Nb2N in P-31m, interstitial F, most stable site, F next to 4 Nb and 3 N | r2SCAN meta-GGA | F LVM energy (lowest of 3 modes, fixed host) 47 meV | second-lowest of the three local vibrational mode energies of F (host atoms fixed) 53 meV | energy of the highest of the three local vibrational modes of F in a frozen host lattice 78 meV
Co in P63/mmc, interstitial F, ferromagnetic, most stable site, F next to 6 Co | RPBE | F LVM energy (lowest of 3 modes, fixed host) 38 meV | second-lowest of the three local vibrational mode energies of F (host atoms fixed) 44 meV | energy of the highest of the three local vibrational modes of F in a frozen host lattice 44 meV